Simulation summary

La₄ScAg₅ (space group P4/mmm); r²SCAN; hyperbolic spectral bandwidth Δ(ħω): 0.00 eV; interband ε2 averaged over 800–2500 nm: 28
Ca₂Zn₂Sn (space group Immm); r²SCAN; hyperbolic spectral bandwidth Δ(ħω): 0.00 eV; interband ε2 averaged over 800–2500 nm: 24
Er₅Pt₂Bi (space group I4/mcm); r²SCAN; hyperbolic spectral bandwidth Δ(ħω): 0.00 eV; interband ε2 averaged over 800–2500 nm: 34
Ti₄C₂SbS (space group P6̄m2); r²SCAN; hyperbolic spectral bandwidth Δ(ħω): 0.00 eV; interband ε2 averaged over 800–2500 nm: 36
BaPd₂PtIn₄ (space group R3̄m); r²SCAN; hyperbolic spectral bandwidth Δ(ħω): 0.02 eV; interband ε2 averaged over 800–2500 nm: 31
Pd2AlSn (space group P4/mmm); r²SCAN; hyperbolic spectral bandwidth Δ(ħω): 0.00 eV; interband ε2 averaged over 800–2500 nm: 31
AuInGa (space group P4/nmm); r²SCAN; hyperbolic spectral bandwidth Δ(ħω): 0.00 eV; interband ε2 averaged over 800–2500 nm: 40
Ba₂Pd₃AuSn₄ (space group P4̄m2); r²SCAN; hyperbolic spectral bandwidth Δ(ħω): 0.00 eV; interband ε2 averaged over 800–2500 nm: 33
Ag2Nb3TeSe6 (space group Amm2); r²SCAN; hyperbolic spectral bandwidth Δ(ħω): 0.17 eV; interband ε2 averaged over 800–2500 nm: 2.6
La₂TaRh₃Ge₄ (space group P4̄m2); r²SCAN; hyperbolic spectral bandwidth Δ(ħω): 0.00 eV; interband ε2 averaged over 800–2500 nm: 30
Nb₄RhPt₃ (space group P4/mmm); r²SCAN; hyperbolic spectral bandwidth Δ(ħω): 0.00 eV; interband ε2 averaged over 800–2500 nm: 35
Y₅ScAu₆ (space group Immm); r²SCAN; hyperbolic spectral bandwidth Δ(ħω): 0.00 eV; interband ε2 averaged over 800–2500 nm: 29
Zn₄Ga₄Al₃ (space group P1̄); r²SCAN; hyperbolic spectral bandwidth Δ(ħω): 0.00 eV; interband ε2 averaged over 800–2500 nm: 74
SrPdPtGe₂ (space group P4/nmm); r²SCAN; hyperbolic spectral bandwidth Δ(ħω): 0.00 eV; interband ε2 averaged over 800–2500 nm: 40
SrLa₂MgN (space group P4/mmm); r2SCAN+rVV10; hyperbolic spectral bandwidth Δ(ħω): 0.00 eV; interband ε2 averaged over 800–2500 nm: 23
Ba₂MgPt₃Ge₄ (space group P4̄m2); r²SCAN; hyperbolic spectral bandwidth Δ(ħω): 0.00 eV; interband ε2 averaged over 800–2500 nm: 29